Computed values

Hg2MgSe3 in Imm2, no. 44, Ni-for-Mg substitution (Ni_{Mg}), in the growth that favours it most by r2SCAN+rVV10 with HSE06 band edges => formation energy with Fermi level at valence band top (charge +3) 1.29 eV, formation energy with Fermi level at valence band top (charge +2) 0.74 eV, formation energy with Fermi level at valence band top (charge +1) 0.35 eV, formation energy with Fermi level at valence band top (charge 0) 0.50 eV, formation energy with Fermi level at valence band top (charge -1) 1.80 eV
KNd(SO4)2·H2O in P21/c, N on O's site, site 4e at 0.3 0.54 0.53 by r2SCAN with HSE06 band edges (remark: 4f levels left out) => transition level above valence band (+1/0) 2.18 eV, transition level below conduction band (+1/0) 5.35 eV, transition level above valence band (0/-1) 3.52 eV, transition level below conduction band (0/-1) 4.01 eV
Y5Ir2O12 in C2/m, neutral O vacancy, site 4i at 0.0 0 0.32, O-rich by r2SCAN => unrelaxed formation energy 3.81 eV, change of net moment 0.0 μB
rock-salt CaSe (110), terminated by a half-occupied layer of CaSe over CaSe, from the bulk band edges by HSE06 => ionization potential 5.25 eV